| crystal | symmetry | case | functional | remark | result |
|---|---|---|---|---|---|
| Au2Na4SbAs | #38 | - | revPBE+D3(BJ) | doubtful: the gap is so narrow that the bands may be inverted | hole eff. mass (directional harmonic avg.) 0.206 m0 |
| Hg2Cd4SeSTe4 | #5 | - | r2SCAN | - | hole eff. mass (directional harmonic avg.) 0.141 m0; enthalpy of mixing ΔH_mix from the Imm2 end members Cd2HgSTe2 and Cd2HgSeTe2 -0.178 meV atom⁻¹ |
| Ge2CO2 | I-4m2 | sheet, 1 layer | LDA | - | hole eff. mass (directional harmonic avg.) 0.652 m0 |
| SnHfO4 | #18 | - | PBEsol | doubtful | hole eff. mass (directional harmonic avg.) 2.341 m0 |
| NiNaKF6 | #216 | - | r2SCAN | doubtful | hole eff. mass (directional harmonic avg.) 6.140 m0 |
| BiYSSe2 | #160 | - | optB86b-vdW | - | hole eff. mass (directional harmonic avg.) 0.843 m0 |
| Bi2Sb2SeTe5 | #8 | - | r2SCAN | doubtful: the gap is so narrow that the bands may be inverted | hole eff. mass (directional harmonic avg.) 0.084 m0 |
| B2GaAl2P5 | #160 | - | LDA | - | hole eff. mass (directional harmonic avg.) 0.309 m0 |
| MoSeS | C2/m | sheet, 2 layers | PBE+D3(BJ) | - | hole eff. mass (directional harmonic avg.) 1.203 m0 |
| ZnIn2Te3Se | Cm | - | r2SCAN | - | hole eff. mass (directional harmonic avg.) 0.264 m0; enthalpy of mixing ΔH_mix from the I-42m end members ZnIn2Se4 and ZnIn2Te4 8.297 meV atom⁻¹ |
| FeScCl6 | #146 | - | rev-vdW-DF2 | doubtful | hole eff. mass (directional harmonic avg.) 4.088 m0 |
| SnSSe | Cm | - | PBE+rVV10L | - | hole eff. mass (directional harmonic avg.) 0.642 m0 |